Simulation summary

At the PET-OMat-S (machine-learned potential) level, the (001) surface of NbRuP (Pnma) (14.3 Å film) shows a surface energy of 2.4 J/m2.
At the r²SCAN level, tetragonal Cu4Pd (I4/m) shows a lattice constant a of 5.773 Å, a lattice constant c of 3.675 Å, a density of 9.778 g/cm³, a mean distance to the nearest neighbour of 2.533 Å and a mean distance from Cu to its 12 nearest neighbours of 2.585 Å.